Calculations on Hf-site Ti neighboring a H interstitial defect (Ti_{Hf}–H_{i}) in polar orthorhombic HfO2 (space group No. 29) (charge -2, spin 1/2, about C1 symmetry, nucleus: Hf with 7 O at 2.05 to 2.22 Å, 3.4 Å from the atom with the most spin) with r2SCAN on HSE06 geometries (remark: hardly checked against measurements for such a metal; the electron may be partly the host's own; the isotropic part lacks core polarization) yield a Hf-177 isotropic HFCC of 6.20 MHz and an axial part (A∥ − A_iso)/2 of the ¹⁷⁷Hf hyperfine tensor of -0.14 MHz.

Calculations on Al on Zr's site next to Y on Hf's site in HfZrO4 (space group Pc) (polar orthorhombic phase, Hf and Zr in alternate (001) planes, charge -1, spin 1/2, about C1 symmetry, nucleus: Hf with 7 O at 2.01 to 2.29 Å, 3.22 Å from the atom with the most spin) with PBEsol on HSE06 geometries (remark: this charge is never the stable one; the isotropic part lacks core polarization) yield a Hf-177 isotropic HFCC of -2.40 MHz and an axial part (A∥ − A_iso)/2 of the ¹⁷⁷Hf hyperfine tensor of 0.16 MHz.